Calculated properties

Formula  Symmetry  System  Theory  Result
Pd4Au3Al intermetallic  I4/mmm  -  PBEsol+DMFT  calculated electronic band gap 0.00 eV
chalcopyrite zinc silicon nitride  -  -  PET-MAD-S 1.6+D3(BJ) (machine-learned potential)  ΔH_f -1.05 eV/atom
ScIrNiIn intermetallic  F-43m  -  hybrid DFT (HSE06)  N(E) within ~0.2 eV of E_F 0.466 states/eV per atom; mean carrier speed at the Fermi energy 6.143 10⁵ m/s; C11 134.9 GPa; C12 169.1 GPa; C44 86.45 GPa
ordered Mg0.75Cd0.25O  Pmm2  using the Mg3ZnO4 cell parameters  sX-LDA  calculated electronic band gap 2.55 eV